First-principles data

DFT (PBEsol) predicts that LiNaO₆Ta₂ in R3, rhombohedral has an electron effective mass m* of 2.39 m₀.

DFT (PBE) gives Ge₄Hf₃Ni₄ in Immm, orthorhombic an enthalpy of formation of -0.66 eV per atom.